Simulation summary

ThPtSi(11$\bar{2}$2) slab (No. 187) / r²SCAN / work function Φ 3.61 eV
Ta2Co (I4/mcm), (100) surface, no spin / r²SCAN / work function Φ 4.15 eV
Sc$_{3}$TlO(2 2 1) slab (No. 221) / r2SCAN+rVV10 / work function Φ 3.62 eV
Sc3Pd4Ge4 (Immm), (121) surface / r2SCAN+rVV10 / work function Φ 4.37 eV
Zr$_{5}$AuIn$_{2}$(2 0 1) slab (No. 123) / GGA-PBEsol / work function Φ 4.21 eV
ScAlSi(30$\bar{3}$2) slab (No. 189) / r²SCAN / work function Φ 3.91 eV
Nb$_{4}$Cr$_{2}$Si$_{5}$(1 0 0) slab (No. 72) / r²SCAN / work function Φ 4.56 eV
gamma2-Mn5Al8 (R3m), (11-20) surface / r²SCAN / work function Φ 4.30 eV